| Compound | Space group | Theory | Enthalpy of formation [eV atom⁻¹] |
|---|---|---|---|
| rhombohedral HgCd3In5Ga3S16 | #160 | r2SCAN | -0.7 |
| tetragonal Zn4PNCl2 | #121 | r2SCAN+rVV10 | -0.6 |
| Hf3TiTa4Si9P3S4 | P4mm | r2SCAN | -0.9 |
| orthorhombic CaCuAu | #62 | r2SCAN | -0.5 |